Computed values

Compound & Space group & Functional & Result \\
\hline
Ca2InGaS5 & Cmc21 & r2SCAN & first-order pressure coefficient of the electronic gap -6.5 meV/GPa; computed derivative of the band gap with respect to ln V 0.33 eV; computed direct-gap volume deformation potential aV -0.07 eV; bulk modulus 49.9 GPa \\
CeOBr & P4/nmm & r2SCAN+rVV10 & first-order pressure coefficient of the electronic gap -42.1 meV/GPa; computed derivative of the band gap with respect to ln V 1.92 eV; computed direct-gap volume deformation potential aV 1.91 eV; volume dependence of the magnetic moment, ∂ln m/∂ln V 0.02; bulk modulus 45.6 GPa \\
LaY3O6 & C2 & r2SCAN & first-order pressure coefficient of the electronic gap 15.2 meV/GPa; computed derivative of the band gap with respect to ln V -2.10 eV; computed direct-gap volume deformation potential aV -3.00 eV; bulk modulus 139 GPa \\
Ba3Si4P6 & P21/m & r2SCAN & first-order pressure coefficient of the electronic gap -26.1 meV/GPa; computed derivative of the band gap with respect to ln V 1.41 eV; computed direct-gap volume deformation potential aV 1.41 eV; bulk modulus 54.0 GPa \\
Ba2BiScO6 & Fm-3m & r2SCAN & first-order pressure coefficient of the electronic gap 55.7 meV/GPa; computed derivative of the band gap with respect to ln V -7.68 eV; computed direct-gap volume deformation potential aV -7.73 eV; bulk modulus 138 GPa \\
Pd4Te3Br4 & P-1 & r2SCAN+rVV10 & first-order pressure coefficient of the electronic gap -65.9 meV/GPa; computed derivative of the band gap with respect to ln V 1.46 eV; bulk modulus 22.1 GPa \\
Ca2OsH6 & Fm-3m & r2SCAN & first-order pressure coefficient of the electronic gap 25.7 meV/GPa; computed derivative of the band gap with respect to ln V -1.63 eV; computed direct-gap volume deformation potential aV -1.66 eV; bulk modulus 63.4 GPa \\
AgInBr4 & P-42c & r2SCAN+rVV10 & first-order pressure coefficient of the electronic gap -139 meV/GPa; computed derivative of the band gap with respect to ln V 1.71 eV; computed direct-gap volume deformation potential aV 1.71 eV; bulk modulus 12.3 GPa \\
BeSnAsP & I212121 & r2SCAN & first-order pressure coefficient of the electronic gap -22.7 meV/GPa; computed derivative of the band gap with respect to ln V 1.67 eV; computed direct-gap volume deformation potential aV 1.92 eV; bulk modulus 73.4 GPa \\
Gd3MgAlS7 & P63 & r2SCAN & first-order pressure coefficient of the electronic gap 19.0 meV/GPa; computed derivative of the band gap with respect to ln V -1.18 eV; computed direct-gap volume deformation potential aV -1.91 eV; volume dependence of the magnetic moment, ∂ln m/∂ln V 0.01; bulk modulus 62.0 GPa \\
strontium dichromate (SrCr2O7) & P42/nmc & r2SCAN & first-order pressure coefficient of the electronic gap -22.5 meV/GPa; computed derivative of the band gap with respect to ln V 0.95 eV; computed direct-gap volume deformation potential aV 0.46 eV; bulk modulus 42.1 GPa \\
Ba2RuO3 & Immm & r2SCAN & first-order pressure coefficient of the electronic gap -14.0 meV/GPa; computed derivative of the band gap with respect to ln V 1.35 eV; computed direct-gap volume deformation potential aV 4.37 eV; volume dependence of the magnetic moment, ∂ln m/∂ln V 1.05; bulk modulus 96.1 GPa \\
Ti2Ni2RhIrGa2 & P-4m2 & r2SCAN & first-order pressure coefficient of the electronic gap -1.2 meV/GPa; computed derivative of the band gap with respect to ln V 0.25 eV; computed direct-gap volume deformation potential aV 0.39 eV; volume dependence of the magnetic moment, ∂ln m/∂ln V 1.08; bulk modulus 202 GPa \\
SrTa2O3(PO4)2 & R-3m & r2SCAN & first-order pressure coefficient of the electronic gap 11.8 meV/GPa; computed derivative of the band gap with respect to ln V -1.05 eV; computed direct-gap volume deformation potential aV -1.05 eV; bulk modulus 88.9 GPa \\
Cu2HfS3 & C2/m & r2SCAN & first-order pressure coefficient of the electronic gap -45.4 meV/GPa; computed derivative of the band gap with respect to ln V 2.04 eV; bulk modulus 44.8 GPa \\
CsTiF4 & P4/nmm & r2SCAN+U & first-order pressure coefficient of the electronic gap -5.2 meV/GPa; computed derivative of the band gap with respect to ln V 0.23 eV; computed direct-gap volume deformation potential aV 0.23 eV; volume dependence of the magnetic moment, ∂ln m/∂ln V 0.06; bulk modulus 43.5 GPa \\
C7H9Br4NTi & Aea2 & r2SCAN+rVV10 & first-order pressure coefficient of the electronic gap -35.7 meV/GPa; computed derivative of the band gap with respect to ln V 0.37 eV; computed direct-gap volume deformation potential aV 0.30 eV; bulk modulus 10.3 GPa \\
Y4C3 & I-43d & r2SCAN & first-order pressure coefficient of the electronic gap -44.1 meV/GPa; computed derivative of the band gap with respect to ln V 3.61 eV; computed direct-gap volume deformation potential aV 3.61 eV; bulk modulus 81.8 GPa \\
NbSe2Br2 & P-1 & r2SCAN+rVV10 & first-order pressure coefficient of the electronic gap -74.8 meV/GPa; computed derivative of the band gap with respect to ln V 1.68 eV; computed direct-gap volume deformation potential aV 1.40 eV; bulk modulus 22.4 GPa \\
BaAgP & P63/mmc & r2SCAN+rVV10 & first-order pressure coefficient of the electronic gap -4.0 meV/GPa; computed derivative of the band gap with respect to ln V 0.23 eV; computed direct-gap volume deformation potential aV -3.38 eV; bulk modulus 57.5 GPa \\
BaLaCuO4 & I4mm & r2SCAN & first-order pressure coefficient of the electronic gap 13.6 meV/GPa; computed derivative of the band gap with respect to ln V -1.68 eV; computed direct-gap volume deformation potential aV -1.68 eV; volume dependence of the magnetic moment, ∂ln m/∂ln V 0.28; bulk modulus 123 GPa \\
PdTe2O5 & C2/c & r2SCAN+rVV10 & first-order pressure coefficient of the electronic gap -11.5 meV/GPa; computed derivative of the band gap with respect to ln V 0.51 eV; computed direct-gap volume deformation potential aV 0.51 eV; bulk modulus 44.6 GPa \\
AuNbS3 & P21/m & r2SCAN+rVV10 & first-order pressure coefficient of the electronic gap -47.5 meV/GPa; computed derivative of the band gap with respect to ln V 1.88 eV; computed direct-gap volume deformation potential aV 2.15 eV; bulk modulus 39.7 GPa \\
hexagonal perovskite RbMgH3 & P63/mmc & r2SCAN & first-order pressure coefficient of the electronic gap 110 meV/GPa; computed derivative of the band gap with respect to ln V -3.51 eV; computed direct-gap volume deformation potential aV -4.02 eV; bulk modulus 32.0 GPa \\